Calculated properties

copper(II) niobate (Pbcn); r²SCAN+U; energy separation between spin-up and spin-down conduction band minima 0.00 eV